Calculated properties

Ba4CdO5 (space group I4/mmm)
functional: GGA-PBEsol
calculated direct band gap: 1.847 eV